Formula	Symmetry	System	Functional	Remark	Result
gas-phase reaction Nb(NtBu)(NMe2)3 → Nb(NtBu)H(NMe2)2 + MeN=CH2	-	-	r²SCAN-D4//PBE0-D3(BJ)	not checked against measurements; the saddle lies below the separated products	single-step enthalpy barrier at 298 K 176.5 kJ/mol
Si3N4	P63/m	β-Si3N4-type structure, in uniaxial strain normal to (10-10), lateral lattice held	r²SCAN	-	stored elastic energy at 1.2% elongation 2.0 meV per atom; stored elastic energy at 3% elongation 12.6 meV per atom; stored elastic energy at 6% elongation 49.3 meV per atom; stored elastic energy at 9% elongation 108.3 meV per atom; stored elastic energy at 12% elongation 186.8 meV per atom; stored elastic energy at 15% elongation 281.6 meV per atom
extra molybdenum atom in amorphous hydrogenated silicon carbide (a-SiC:H) with H content of 42%	-	averaged over the lowest-energy site in each cell	HSE06 on r²SCAN geometries	not checked against measurements; the glass is a bond-switching model	double donor level (2+/+) above Ev 0.34 eV; donor level (+/0) above Ev 1.20 eV
ZnO	-	missing O atom neighboring Na substituting for Zn, charge state +1	r²SCAN	-	mean QTAIM charge q(O) of 3 atoms 3.4 Å from the centre of the defect -1.26 e; mean QTAIM charge q(Zn) of 2 atoms 3.4 Å from the centre of the defect 1.27 e; mean QTAIM charge q(O) of 2 atoms 3.8 Å from the centre of the defect -1.27 e; Bader effective charge of an individual O atom at a distance of 4.0 Å from the defect center -1.26 e; Bader effective charge of an individual O atom at a distance of 4.1 Å from the defect center -1.26 e
pristine Ru(0001)	-	band of the antisymmetric C-H stretch of CH3 bonded to N (the lower in wavenumber of 2 such; 4 modes per cell) at the reacting site after the step Hf(NMe2)4 → Hf(NMe2)3* + NMe2*, lateral cell size 1.0 nm²	r²SCAN+rVV10	the product may have lower forms	avg. bond length (stretching bonds) 1.103 angstrom; Cartesian spring constant between the bonded atoms along the internuclear axis 26.9 eV/Å²
isolated neutral Si–Cl atom pair	-	lowest electronic state found, relative to the separated-atom limit	scalar-relativistic r²SCAN	not checked against measurements	E_int at R = 0.125 Å 11897.9 eV; E_int at R = 0.15 Å 8694.5 eV; E_int at R = 0.2 Å 5032.4 eV; E_int at R = 0.25 Å 3163.3 eV; E_int at R = 0.3 Å 2139.6 eV; E_int at R = 0.35 Å 1545.0 eV
gaseous SnPhCl3	-	name: trichloro(phenyl)tin	ωB97M-V//ωB97X-D3(BJ)	-	C 2p weight in the hole orbital created by vertical ionization 98 %; root-mean-square orbital radius r_rms of the electron removed by vertical ionization 1.8 angstrom
transition state for gas-phase ligand exchange between SiBr4 and Al(CH3)3 to give SiBr3CH3 and Al(CH3)2Br	-	reaction path with spin multiplicity 1	ωB97X-D3(BJ)	-	bond-breaking Si···Br distance 2.29 angstrom; Mayer bond order of the scissile silicon–bromine bond 0.93; bond-breaking Al···C distance 2.04 angstrom; Mayer bond order of the scissile aluminum–carbon bond 0.71; forming Si–C bond length 2.44 angstrom; MBO of the forming Si–C bond 0.46